First-principles data

BiScTe (#129) by HSE06 (remark: without LO-TO splitting) → highest zone-center phonon 201 cm⁻¹
beta-TiAl2O5, uniaxial [001] strain of +2%, laterally clamped by r²SCAN → electron effective mass 2.45 electron masses
CdI2-type NiO2, uniaxial strain ε = +3% along [0001] by optB86b-vdW (remark: doubtful: it relaxed to a cell whose proportions differ from the given one's by over 8%) → hole mass (harmonic mean over directions) 3.462 m_e, energy relative to the unstrained cell 0.565 meV/atom, uniaxial stress, positive in tension 1.038 GPa
Bi2TeO6 (#64), P = 6 GPa by r²SCAN → volume 12.8 Å³ per atom
GaIrV3Te8 (#160) by r²SCAN → density of states within about 0.4 eV of the Fermi level 0.575 states/eV per atom, spin polarisation near the Fermi level 22.57 %, largest spin moment on one atom 1.286 μB
RbZnCO3F (P-6m2) by r²SCAN → electron effective mass 0.41 electron masses
ordered Cd0.75Hg0.25S0.25Te0.75 (#160) by GGA-PBEsol → formation energy -0.25 eV per atom
BiAlSe (#62), cell parameters taken from AlBiTe by evGW0@PBEsol → onset of strong absorption (10 per μm) 2.205 eV, reflectance at 589 nm 32.03 %, refractive index at 589 nm 3.571, refractive index at 193 nm 1.357, extinction coefficient at 193 nm 1.982